gaseous Hf(SiH3)(NMe2)3, name: tris(dimethylamido)(silyl)hafnium
functional: ωB97M-V//ωB97X-D3(BJ)
proportion of N 2p character in the vertically ionised molecular orbital: 66 %
proportion of H 1s character in the vertically ionised molecular orbital: 18 %
proportion of Hf 5d character in the vertically ionised molecular orbital: 8 %
RMS radius of the vertically ionized orbital: 1.7 Å

gaseous NbF4(NHtBu), name: (tert-butylamido)tetrafluoroniobium
functional: ωB97M-V//ωB97X-D3(BJ)
proportion of N 2p character in the vertically ionised molecular orbital: 63 %
proportion of C 2p character in the vertically ionised molecular orbital: 16 %
proportion of Nb 4d character in the vertically ionised molecular orbital: 9 %
proportion of F 2p character in the vertically ionised molecular orbital: 6 %
RMS radius of the vertically ionized orbital: 1.7 Å